Relaxed structures from a DFT study of the recoil ejection of Ga(NH2) from the surface of GaN(10-10), with one NH2 on each top Ga and one H on each top N

They can include metastable forms, forms that only their symmetry keeps from distorting, and reference structures, such as a clean host or a free molecule. Many lattices were held, and may come from another functional. Learned potentials proposed many of the starting structures, and made any amorphous part.

A slab (48 Ga, 36 H and 60 N atoms), relaxed in r2SCAN with the first 72 atoms held:
144
Lattice="10.8451 0 0 -4.9375 9.0948 0 0 0 28.1" pbc="T T F"
H 2.153 0.94 2
H 4.947 2.454 2.001
H 7.739 3.969 2
H -0.313 5.485 2.001
H 2.476 7.002 2
H 5.27 8.517 2.001
H 4.32 0.944 2.148
H 7.113 2.458 2.148
H -0.939 3.975 2.149
H 1.854 5.49 2.149
H 4.644 7.007 2.148
H -3.407 8.523 2.148
N 1.445 0.383 2.471
N 4.237 1.899 2.471
N 7.03 3.414 2.471
N -1.023 4.93 2.472
N 1.769 6.446 2.472
N 4.561 7.962 2.471
H 8.385 1.216 3.479
H 0.332 2.733 3.479
H 3.125 4.248 3.479
H 5.918 5.764 3.479
H -2.135 7.279 3.479
H 0.656 8.796 3.479
Ga 1.394 0.711 4.309
Ga 4.186 2.227 4.309
Ga 6.978 3.743 4.309
Ga -1.074 5.258 4.309
Ga 1.718 6.775 4.31
Ga 4.51 8.29 4.309
N 8.537 0.934 4.448
N 0.484 2.45 4.448
N 3.276 3.966 4.448
N 6.068 5.481 4.448
N -1.985 6.997 4.448
N 0.807 8.513 4.448
Ga 6.809 0.778 5.312
N 3.084 0.95 5.274
Ga -1.244 2.294 5.312
N 5.876 2.466 5.274
Ga 1.548 3.81 5.312
N 8.668 3.982 5.274
Ga 4.341 5.326 5.312
N 0.615 5.498 5.275
Ga -3.712 6.841 5.312
N 3.407 7.013 5.274
Ga -0.92 8.357 5.312
N 6.199 8.529 5.274
N 7.122 0.198 7.127
Ga 2.789 1.514 7.105
N -0.93 1.714 7.127
Ga 5.582 3.03 7.106
N 1.862 3.23 7.127
Ga 8.374 4.546 7.106
N 4.654 4.745 7.127
Ga 0.321 6.062 7.106
N -3.399 6.261 7.127
Ga 3.113 7.577 7.106
N -0.607 7.777 7.128
Ga 5.905 9.093 7.105
Ga 5.421 0.001 8.048
N 1.697 0.198 8.031
Ga 8.213 1.517 8.047
N 4.489 1.714 8.031
Ga 0.16 3.033 8.048
N 7.282 3.229 8.032
Ga 2.952 4.549 8.048
N -0.771 4.745 8.031
Ga 5.745 6.064 8.048
N 2.021 6.261 8.031
Ga -2.309 7.58 8.048
N 4.813 7.777 8.031
Ga 1.392 0.755 9.874
N 8.514 0.955 9.888
Ga 4.184 2.27 9.874
N 0.461 2.47 9.888
Ga 6.976 3.786 9.875
N 3.253 3.986 9.888
Ga -1.077 5.302 9.874
N 6.045 5.502 9.888
Ga 1.716 6.818 9.874
N -2.008 7.018 9.888
Ga 4.508 8.334 9.874
N 0.784 8.534 9.888
Ga 6.817 0.75 10.826
N 3.093 0.953 10.806
Ga 9.609 2.266 10.826
N 5.885 2.469 10.806
Ga 1.556 3.781 10.826
N 8.677 3.985 10.807
Ga 4.349 5.297 10.826
N 0.624 5.501 10.806
Ga 7.141 6.813 10.826
N 3.417 7.016 10.807
Ga -0.912 8.329 10.826
N 6.209 8.532 10.806
Ga -0.009 0.017 12.631
Ga 2.784 1.533 12.631
Ga 5.576 3.049 12.631
Ga -2.477 4.565 12.631
Ga 0.315 6.08 12.631
Ga 3.107 7.596 12.631
N 7.113 0.199 12.663
N 9.905 1.715 12.663
N 1.852 3.231 12.663
N 4.644 4.747 12.663
N 7.437 6.263 12.663
N -0.616 7.778 12.663
N 1.715 0.179 13.521
N 4.507 1.694 13.522
N 7.299 3.21 13.522
N -0.754 4.726 13.522
N 2.038 6.242 13.522
N 4.831 7.758 13.522
Ga 8.22 1.484 13.637
Ga 0.167 3 13.637
Ga 2.96 4.516 13.637
Ga 5.752 6.031 13.637
Ga -2.301 7.547 13.637
Ga 0.491 9.063 13.638
H 1.529 0.56 14.459
H 4.321 2.076 14.459
H 7.113 3.59 14.459
H -0.939 5.107 14.459
H 1.852 6.623 14.459
H 4.645 8.138 14.459
N 8.525 0.824 15.384
N 0.471 2.339 15.384
N 3.264 3.854 15.384
N 6.056 5.371 15.384
N -1.998 6.887 15.384
N 0.795 8.401 15.384
H 7.807 0.136 15.626
H -0.248 1.653 15.627
H 2.546 3.168 15.627
H 5.338 4.684 15.626
H -2.716 6.2 15.626
H 0.077 7.716 15.627
H 5.704 0.018 16.111
H 8.491 1.537 16.11
H 0.44 3.053 16.11
H 3.235 4.567 16.11
H 6.023 6.084 16.111
H -2.03 7.6 16.11
